First-principles data

formula & space group & system & theory & remark & hole capture cross section by direct multiphonon emission at 300 K for the defect in charge state -1 [cm²] \\
\hline
4H-carborundum & P6$_3$mc & magnesium–carbon defect pair (MgSi–CSi), hexagonal and quasi-cubic Si sites, net spin 2 μB at charge 0 and 1 μB at charge -1, metastable configuration at charge -1 & HISS + one-dimensional multiphonon theory with HSE06 coupling & the spin is unsure; from an extrapolated curve; near or past the s-wave limit, so it only shows fast capture; such values missed their lab check badly, and real capture can be far faster & 1.9e-14 \\